Computed values

CsCuF5 [C2/m], same cell size and shape as CsAgF5; DFT-HSE06 (remark: doubtful); density of states within about 0.2 eV of the Fermi level: 0.082 states/eV per atom